DFT results

Crystal, Symmetry, Functional, Remark, Energy of formation [eV/atom]
intermetallic Ag3Cu4, Cm, HSE06, doubtful: it includes the strain energy of another functional's geometry, 0.08
lithium calcium germanide Li2CaGe, Fm-3m, SCAN+rVV10, doubtful: it includes the strain energy of another functional's geometry, -0.48
MgHgSe2, Pna21, r²SCAN, -, -0.85
calcium tin phosphide Ca4SnP, P4/mmm, PET-OMat-S (machine-learned potential), -, -0.74